Simulation summary

| Compound | Space group | System | Method | Remark | Result |
|---|---|---|---|---|---|
| a free-standing (110) film of 6 cation layers cut from tetragonal (P42/nmc) HfO2 | - | indexed on a 3.6 × 3.6 × 5.2 Å cell, with 1 × (O replaced by 2 F) on each face per 26 Å² cell | r²SCAN+rVV10 | not checked against measurements; it may have no barrier to the lower form; only metastable | avg. F bond length (F CN = 2, higher-E_vac side) 2.13 Å; average partial charge (Bader) of F with cation coordination number 2 at the higher-vacuum-level termination -0.75 e; avg. O bond length (O CN = 2, higher-E_vac side) 1.96 Å; average partial charge (Bader) of O with cation coordination number 2 at the higher-vacuum-level termination -1.18 e; avg. O bond length (O CN = 3, higher-E_vac side) 2.13 Å; average partial charge (Bader) of O with cation coordination number 3 at the higher-vacuum-level termination -1.34 e |
| clean W(110) | - | reaction HfCp(OMe)3 → C8H13HfO3* + H* (by C-H scission; HfCp(OMe)3 = (cyclopentadienyl)trimethoxohafnium) at a full inhibitor layer of aniline (bound by aniline → C6H6N* + ½ H2; 2.0 per nm²), less one molecule per cell,, 1.48 nm² supercell, gas pressure 10 Pa | transition-state theory on optB88-vdW//r²SCAN+rVV10 | not checked against measurements; with estimated vibrations | Arrhenius activation energy Ea with the adsorbed state as initial state, T = 250 °C 0.72 eV; common logarithm of the forward reaction rate coefficient (per second, from the adsorbed state) at 250 °C 6.1; lg(k_rev/s⁻¹), T = 250 °C 3.4; log10 of the reaction probability at 250 °C 0.0 |
| anatase TiO2 | I41/amd | Ge on Ti's site, in its lowest form at each charge | DFT-r2SCAN | the supercell may bias an open shell's anisotropy; not checked against measurements | algebraically smallest eigenvalue of Pij, the elastic dipole tensor, in the +1 charge state with EF at the valence-band edge (positive if the crystal expands) -3.7 eV; intermediate principal double-force moment of the defect (elastic dipole, positive = expansive), charge +1, Fermi level at the top of the valence band -2.0 eV; elastic dipole tensor, max. principal value (q = +1, EF at VBM, > 0 for expansion) -0.3 eV |
| GeSi₃ | P4̄m2 | Asᵢ center, atomically ordered alloy | DFT-r2SCAN | - | closest arsenic–silicon distance, charge state +1 2.32 Å; closest arsenic–silicon distance, charge state 0 2.25 Å; closest arsenic–silicon distance, charge state -1 2.25 Å |
| rock-salt MgO with 3 Be for Mg in 16 formula units | - | one quasi-random cell, stress-free, space group P1, pseudocubic axes a ≤ b ≤ c, single domain at 0 K and fixed strain | DFT-PBEsol | not checked against measurements; r2SCAN+rVV10 misses the rise in permittivity seen in real (Be,Mg)O films | relative permittivity εr in the b direction from the D–E chord between ±1 MV/cm 10.8; ΔPb from 0 to 1 MV/cm (E ∥ b) 0.87 μC cm⁻²; b-axis energy storage density (ESD) at 1 MV/cm 0.43 J/cm³ |
| a-InGaZnO₄ model prepared by cooling at 270 K/ps | - | O atom (bonded to 2 Ga and 1 Zn at 1.86 to 1.96 Å), defect-free, melt-quenched sample 1 | DFT-r2SCAN | such values missed their lab check; a learned potential made the glass | ¹⁷O C_Q 5.44 MHz; electric field gradient asymmetry parameter 0.27 |
| vapor-phase elimination of atomic I from SiHBr₂I to give SiHBr₂ | - | - | PBE0-D3(BJ)//ωB97X-D3(BJ) | not checked against measurements | bond dissociation energy (BDE) at 0 K 3.03 eV |
| gas-phase reaction GeEt → Ge + Et | - | - | a collision-limit estimate on PBE0-D3(BJ) | not checked against measurements | upper-limit estimate of log10(k∞ / s⁻¹) at T = 200 °C -8.7; upper-limit estimate of log10(k∞ / s⁻¹) at T = 300 °C -4.4; upper-limit estimate of log10(k∞ / s⁻¹) at T = 400 °C -1.3 |
| cleavage of the Si–N bond by H₃PO₄ in water for the Si(OH)₃-N(CH₃)₂ cluster model of SiCN | - | microsolvated by 3 extra waters, 1 mol/L etchant, associative route | ωB97M-V/SMD//B3LYP-D4 | this method missed its lab check; ωB97M-V's Si-N barriers are far below those from measured etch rates | free energy of activation ΔG_act (25 °C, max. rise from reactants or any prior minimum) 29.5 kJ/mol; log10 of the Eyring rate constant per bond (s⁻¹) at 25 °C and 1 M etchant 7.6 |
| beta-Si3N4 | P63/m | As on N's site, charge +2, on the N site with 3 Si at 1.73 Å | DFT-r2SCAN | such values missed their lab check | initial-state chemical shift of the nitrogen 1s binding energy for one atom 2.0 Å from the centre of the defect, referenced to the perfect lattice 3.58 eV; initial-state EB(defective) − EB(pristine) for N 1s, averaged over 3 atoms 2.9 Å from the defect center 1.15 eV; initial-state EB(defective) − EB(pristine) for N 1s, averaged over 3 atoms 3.0 Å from the defect center 1.02 eV; initial-state chemical shift of the nitrogen 1s binding energy for one atom 3.1 Å from the centre of the defect, referenced to the perfect lattice 1.52 eV; initial-state EB(defective) − EB(pristine) for N 1s, averaged over 3 atoms 3.2 Å from the defect center 1.19 eV |
| a 3-atom Pt cluster on bare GaN(10-10) | - | lowest form found, unreacted with the surface | r²SCAN+rVV10 | this method missed its lab check | energy gain per atom on clustering of isolated adatoms (positive if clustering is favorable) 0.54 eV; dissociation energy for loss of one atom as an isolated adatom 0.99 eV; formation energy per atom with respect to bulk metal 1.49 eV; mean adsorption energy per atom relative to free atoms (positive = exothermic) 4.62 eV |
| ZrSiO4 | I41/amd | N on O's site, charge 0, spin 1/2, about Cs symmetry, nucleus: O with 1 Si at 1.63 Å and 2 Zr at 2.13 to 2.27 Å, 3.07 Å from the atom with the most spin, mean of 2 alike | r²SCAN on HSE06 geometries | in a test radical the isotropic part was over 25% off the all-electron value | ¹⁷O A_iso -2.29 MHz; ¹⁷O dipolar hyperfine coupling T (A∥ = a_iso + 2T) -1.78 MHz |